Y₂FeRh₂Ir₂B₄ (space group Fmmm, No. 69) by DFT-r2SCAN => volume 13.0 Å³/atom
Mg14NiVO16 (space group P4/mmm) by r²SCAN+U shifted to the HSE06 gap => onset of direct absorption at 1 per μm 2.90 eV, calculated onset above band gap 0.08 eV, onset of direct absorption at 10 per μm 5.59 eV, direct absorption at 589 nm 0.00 per μm, efficiency of an ideal solar cell 0.5 μm thick by direct absorption 0.8 %
CsTlZnCl₄ (space group P2₁/m, No. 11) by r²SCAN+rVV10 => energy of formation -1.70 eV/atom
AgNb2Se4 (space group P3m1) by r²SCAN+rVV10 => states at the Fermi level 0.50 per eV per atom